Computed values

Task: estimate the PBEsol ΔSCF on r²SCAN+rVV10 geometries result for H–Ge(110) (one Ge–H bond per top-layer atom) (remark: a 3p hole stands in for the 3d one).
Answer: core-level Ge 3d5/2 binding energy (interior line, about 4 Å deep, from the vacuum level, calibrated to one measured line) 33.72 eV

Q: What does PBEsol ΔSCF on r²SCAN+rVV10 geometries give for a surface Ge atom (bonded to H and 2 Ge, and to Cl of the adsorbate; level with the adsorbate-free surface's top heavy atom) beside reacted SOCl2 (split into ClOS (on Si) and Cl (on Ge)) on Si0.5Ge0.5(100)-(2×1), with one H on each dimer atom (coverage 0.82 per nm²) (remark: its lab check passed, but had no case like this; one random arrangement of the alloy; a 3p hole stands in for the 3d one; other products may be lower)?
A: The core-level Ge 3d5/2 binding energy (from the vacuum level of the adsorbate-free surface, calibrated to one measured line) is 34.47 eV and the core-level Ge 3d5/2 binding-energy shift (relative to the substrate's own line) is 0.78 eV.